Calculated properties

At the HSE06 ΔSCF on r2SCAN+rVV10 geometries level, an O atom (in a molecule with no bond to the surface; bonded to H and C; donating an H bond to O) of intact adsorbed EtCOOH on amorphous SiO2 with 4.1 OH per nm² (coverage 0.69 per nm²) (remark: not checked against measurements; one small patch, and a learned potential made the glass; the surface is metastable, as it has a lower form) shows a core-level O 1s binding-energy shift (relative to O bonded to H and C in gaseous EtCOOH) of -0.82 eV. At the LAK on r2SCAN geometries level, an O atom (bonded to 2 Ga and 1 Zn; 3.99 Å from the defect) at interstitial H (charge +1; as a hydroxyl; nearest metals Ga at 2.3 Å, Ga at 2.5 Å, In at 3.2 Å, Ga at 3.4 Å and In at 3.5 Å) in a-InGaZnO4 cooled at a rate of 270 × 10¹² K/s (remark: such values missed their lab check; a learned potential made the glass; includes a lasting rearrangement of the glass) shows an electric quadrupole coupling constant C_Q of the O-17 nucleus of 5.73 MHz. At the ωB97M-V//r2SCAN+rVV10 level, the reaction Mo(CO)5* + H2 → Mo(CO)4(H2)* + CO on Si(100)-(2×1), with one H on each dimer atom, carrying the product of Mo(CO)6 → Mo(CO)5* + CO (1.18 nm² cell) (remark: not checked against measurements) shows an energy change of reaction from isolated reactants to adsorbed products of 0.74 eV, an E(separated products) − E(separated reactants) of 0.85 eV and an E_des of the gaseous product of 0.11 eV.